Formula; Space group; Theory; Magnitude of C_Q(Cu) [MHz]; Cu NQR frequency ν_NQR (highest line) [MHz]; V_zz(Ge) [×10²¹ V/m²]; Asymmetry parameter of the electric field gradient at Ge; Magnitude of C_Q(Ge) [MHz]; Ge NQR frequency ν_NQR (highest line) [MHz]
LaCuGe; P63/mmc, hexagonal; r²SCAN; 47.9; 24.0; -2.79; 0.00; 13.2; 2.20